DFT results

Crystal & Symmetry & System & Functional & Remark & Result \\
\hline
zinc-blende InAs & F-43m & W on In's site, with the pure elements as reservoirs & r2SCAN+rVV10 with HSE06 band edges & not checked against measurements & formation energy ΔE$_f$ with the Fermi level at the center of the bandgap 2.72 eV; favored charge state for the Fermi level at the gap center 1 e \\
aqueous [Zr(C$_2$H$_2$O$_3$)(OH)$_2$(H$_2$O)$_3$] complex & - & distorted pentagonal bipyramidal, singlet, ligand bound by 1 alcohol O and 1 carboxyl O; ligand, in any protonation state: glycolate & ωB97M-V/SMD//B3LYP-D4 with no outer waters & - & Wiberg bond order from Zr to the ligand's alcohol O 0.77; Wiberg bond index (WBI) for Zr–O(carboxyl) 0.44; lowest Zr–OH Wiberg bond index 0.75; maximum Zr–OH Wiberg bond index 0.84; smallest Wiberg bond order among the Zr–OH2 bonds 0.26; max. WBI(Zr–OH2) 0.30 \\
the gas-phase dissociative electron attachment e⁻ + WO2Br2 → WOBr2⁻ + O & - & - & PBE0-D3(BJ)//ωB97X-D3(BJ) & not checked against measurements & thermodynamic energy threshold E$_{thr}$ at 0 K 4.99 eV \\
diffusion of the Al self-interstitial along the (101)[010] symmetric tilt grain boundary in θ-CuAl2 & - & - & DFT (PBEsol) & not checked against measurements; the defect's lowest form includes an antisite, and might come apart; a lower structure of the clean boundary exists & activation energy for migration along [010] 0.54 eV; activation energy for migration along [-101] 0.54 eV; lowest-direction migration energy relative to bulk -0.33 eV; migration barrier in the easiest direction minus the bulk's, plus the segregation energy -1.04 eV \\
amorphous In-Ga oxide (In:Ga = 1:1) & - & O atom (bonded to 3 In and 1 Ga at 1.86 to 2.31 Å), defect-free, quenched sample 3 & LAK on r2SCAN geometries & such values missed their lab check; a learned potential made the glass & C_Q (e²qQ/h) of ¹⁷O -1.79 MHz \\
Mo(110)-(2×1)-O (θ = 1/2, 3-fold hollow sites) & - & surface O atom (bonded to 3 Mo, and to Si of the adsorbate; 0.3 Å above the adsorbate-free surface's top heavy atom) beside reacted SiMe3(OMe) (split into C3H9Si (on O) and CH3O (on Mo)), coverage 0.89 per nm² & PBEsol ΔSCF on r2SCAN+rVV10 geometries & its lab check passed, but had no case like this; other products may be lower & Fermi-referenced O 1s XPS binding energy calibrated to a single measured peak 531.64 eV \\
IrCl(CO)$_3$* + Zn* → Ir(CO)$_3$* + ZnCl* on Ir(111) & - & - & optB88-vdW//rev-vdW-DF2 & the same calculation in rev-vdW-DF2 missed its lab check; a lower minimum lies just before the saddle; the top lies below the separated reactants or products & activation energy E$_a$ (reference: reactants adsorbed separately) -0.15 eV \\
wurtzite AlN co-doped with Zn (16.7% of cation sites) and Ti (16.7% of cation sites) & - & (0001) film at 0% biaxial strain, one quasi-random Al32Zn8Ti8N48 cell, single domain & r2SCAN meta-GGA & not checked against measurements & elastic tensor component C$_{11}$ 339 GPa; elastic tensor component C$_{12}$ 140 GPa; elastic tensor component C$_{13}$ 119 GPa; elastic tensor component C$_{33}$ 298 GPa; elastic tensor component C$_{44}$ 97 GPa \\
gaseous Co(iPr-amd)2 & - & 10 Pa in 100 Pa of N2, iPr-amd: N,N'-diisopropylacetamidinate & unimolecular rate theory on ωB97M(2)//PBE0-D3(BJ) & the same calculation in ωB97M-V missed its lab check on main-group rates & base-10 logarithm of the total one-step unimolecular dissociation rate in s⁻¹ at 100 °C -14.0; base-10 logarithm of the total one-step unimolecular dissociation rate in s⁻¹ at 200 °C -6.5; base-10 logarithm of the total one-step unimolecular dissociation rate in s⁻¹ at 300 °C -2.5; base-10 logarithm of the total one-step unimolecular dissociation rate in s⁻¹ at 400 °C -0.2; temperature needed for one-step unimolecular decomposition at a total rate of 0.01 s⁻¹ 315 °C \\
amorphous In-Ga-Zn oxide (In:Ga:Zn = 3:1:2) & - & In atom (bonded to 5 O at 2.02 to 2.21 Å), defect-free, quenched sample 5 & HSE06 on r2SCAN geometries & such values missed their lab check, which had only other elements; a learned potential made the glass & ¹¹⁵In quadrupolar coupling constant C_Q 152 MHz \\
a-InGaZnO (In:Ga:Zn = 1:3:2) & - & H atom (neighbours Ga at 1.72 Å (which has 3 O), Ga at 1.74 Å (3 O); nearest O at 2.66 and 2.68 Å) at an O vacancy holding one H (charge +1; as H on metal; the missing O was bonded to 1 In and 2 Ga; nearest metals Ga at 1.9 Å, Ga at 1.9 Å, In at 2.7 Å, Zn at 3.4 Å and In at 3.5 Å) & LAK on r2SCAN geometries & such values missed their lab check, which had only other elements; a learned potential made the glass & NQCC C_Q for ²H 0.073 MHz; electric-field-gradient (EFG) asymmetry η 0.27 \\
Si(100) (2×1) surface with two H per dimer, one on each dimer atom & - & reaction Si-H* + MoOCl4 → Si-MoOCl3* + HCl (ligand exchange on a hydrogen-ended surface), 1.18 nm² cell & RPBE//r2SCAN+rVV10 & not checked against measurements; a higher saddle may lie on the way; a more strongly bound state lies off this path; the path was followed in a higher electronic state & transition-state energy relative to the adsorbed state 1.40 eV; overall reaction barrier, maximum energy rise from any state to a subsequent state, including product desorption 1.69 eV \\